Calculated properties

1. Cu [Fm-3m], freestanding 5.01 nm (100) film, 28 atomic layers, 300 K, current along [011]: r²SCAN (remark: not checked against measurements) G_ball/W 75.5 G₀/nm, area-normalized ballistic conductance 1.17 ×10¹⁵ S/m², ratio of ballistic conductance per cross-sectional area to that of the bulk 0.995, ratio of electrical conductivity to that of the bulk for a common constant relaxation time 0.965
2. B(OH)F-OSi(OH)3 + HF reaction in water (B–O cleavage, borosilicate glass cluster model), 3 further explicit waters, etchant at 1 mol/L, associative path: B3LYP-D4/C-PCM (remark: this method missed its lab check) G(top) − G(bottom) at 25 °C for the two points that set the ωB97M-V barrier 51.2 kJ/mol
3. SnO2 (P42/mnm) with Ti on 6.25% of the Sn sites (1.7×10²¹ cm⁻³), periodic array of neutral dopants, at the undoped r2SCAN lattice, no spin-orbit coupling: LAK on r2SCAN geometries (remark: not checked against measurements) mean energy of the second-lowest Ti d level in the conduction band (above the valence band edge) 3.61 eV, bottom of the second-lowest Ti d level in the conduction band (above the valence band edge) 3.49 eV, top of the second-lowest Ti d level in the conduction band (above the valence band edge) 3.66 eV, filling of the second-lowest Ti d level in the conduction band 0.0 %, share on Ti of the second-lowest Ti d level in the conduction band 82 %
4. interstitial O in a-InGaZnO4 cooled at a rate of 3 K ps⁻¹, at a site where it rests at charge 0 as a peroxide ion, with O bonded to Ga at 2.06 Å, In at 2.37 Å, In at 2.44 Å, and O bonded to Ga at 1.86 Å, In at 2.44 Å: HSE06 (remark: a learned potential made the glass; not checked against measurements, and a related check on crystals missed; one site in one model; includes a lasting rearrangement of the glass) ε(0/2-) − E_v 1.68 eV
5. gaseous BF, name: boron monofluoride: CCSD(T)//ωB97X-D3(BJ) vertical ionisation energy (VIE) 11.20 eV, first adiabatic ionization energy 11.11 eV
6. W(110) with 3.5 Cl per nm² on its terrace, etch step *WO + *Cl → WOCl(g) (the W is an adatom, and takes Cl from the terrace), 1.13 nm² cell: transition-state theory on r2SCAN+rVV10 (remark: not checked against measurements; the products lie above the transition state) log10[k(25 °C)/s⁻¹] for crossing the barrier 3.3, log10[k(250 °C)/s⁻¹] for crossing the barrier 7.4, log10[k(600 °C)/s⁻¹] for crossing the barrier 9.6
7. gas-phase reaction CH3N(CH3)CH2CHCH2 → N(CH3)2 + CH2CHCH2: rev-vdW-DF2//PBE0-D3(BJ) (remark: not checked against measurements) molar enthalpy of reaction at 298 K 253.3 kJ/mol
8. Re3B [Cmcm]: HSE06 (remark: not checked against measurements; the lattice has imaginary phonons at 295 K in one or more functionals) specific Sharvin conductance, (001) plane 0.831 ×10¹⁵ S/m², specific Sharvin conductance, (100) plane 0.907 ×10¹⁵ S/m², specific Sharvin conductance, (010) plane 0.523 ×10¹⁵ S/m², specific Sharvin conductance, (110) plane 0.886 ×10¹⁵ S/m², specific Sharvin conductance, (101) plane 0.921 ×10¹⁵ S/m², specific Sharvin conductance, (011) plane 0.762 ×10¹⁵ S/m²
9. surface reaction RhI2_ads → RhI_ads + I_ads on RhAl(110), Al/Rh termination: harmonic transition-state theory on rev-vdW-DF2 (remark: this method missed its lab check on barriers) log10 of the forward rate constant in s⁻¹ at 200 °C 6.6, log10 of the forward rate constant in s⁻¹ at 300 °C 7.6, log10 of the forward rate constant in s⁻¹ at 400 °C 8.4, base-10 logarithm of the per-site reverse rate constant in s⁻¹ at 300 °C and unit coverages 9.8
10. dipolar dissociation (DD) channel e⁻ + TeO2(OH) → [OH]⁻ + [TeO2]⁺ + e⁻ (gas phase): B2GP-PLYP-D3(BJ)//ωB97X-D3(BJ) (remark: not checked against measurements) 0 K thermochemical threshold energy 10.43 eV
11. cyclo[CH2CH2CH2CH2CH2CH2]* + * → cyclo[CH2CH2CH2CH2CH2CH]* + H* over Ru(0001): RPBE//rev-vdW-DF2 (remark: the reactant is unbound in this method, so this means little) energy barrier for the surface reaction from the adsorbed initial state 0.97 eV
12. HI on O-precovered Mo(110) (10.7 O/nm²), 1.12 nm² cell: rev-vdW-DF2 (remark: the layer has a lower arrangement that the search missed) smallest bond length between I of the adsorbate and Mo of the surface 2.86 angstrom, adsorbate I–H bond length 1.66 angstrom
13. one extra Na atom in porous carbon-doped silicon oxide (SiCOH) with two methyl groups for each three Si, charge 0, mean over cells' lowest sites: r²SCAN (remark: the glass is a bond-switching model) Bader effective charge of Na, positive for electron loss 0.25 e, N↑ − N↓ 1 μ_B
14. gas-phase oxidative addition MoCp2 + CH3OH → MoH(CH3O)Cp2: ωB97M-V//ωB97X-D3(BJ) ratio of the Eckart tunneling-corrected to the uncorrected rate constant at 100 °C (highest TS, singlet pathway) 3.8, ratio of the Eckart tunneling-corrected to the uncorrected rate constant at 200 °C (highest TS, singlet pathway) 2.2, ratio of the Eckart tunneling-corrected to the uncorrected rate constant at 300 °C (highest TS, singlet pathway) 1.7, ratio of the Eckart tunneling-corrected to the uncorrected rate constant at 400 °C (highest TS, singlet pathway) 1.4
15. an O vacancy near the interface of amorphous HfO2 on amorphous InGaZnO4, 2.0 Å into the amorphous InGaZnO4 from interface 2, total charge +1, reaction: H in the O vacancy → the vacancy + H on a nearby anion: r²SCAN (remark: one path at one site in one model; not checked against measurements) E_a,rev 1.57 eV
16. Ag [Fm-3m], Ti–vacancy pair moving on the Ag sublattice, path: the lowest for long-range travel: PBEsol (remark: a rival form or path lies close; this method missed its lab check) migration barrier at a hydrostatic volumetric strain of -1.5% 0.859 eV, migration barrier at a hydrostatic volumetric strain of +1.5% 0.811 eV, minimum hopping barrier among orientations at ε_biaxial = -2% in the (111) plane 0.872 eV, minimum hopping barrier among orientations at ε_biaxial = +2% in the (111) plane 0.778 eV, migration energy at -1% strain under uniaxial stress along [100], most favorable orientation 0.807 eV, migration energy at +1% strain under uniaxial stress along [100], most favorable orientation 0.772 eV